First-principles data

r2SCAN+U, with HSE06's ε∞ run on FeV2O6 in C2/c finished: ε(0) = 9.0
r2SCAN0 run on Ba2Sn3O8 in C2/m finished: ε(0) = 9.3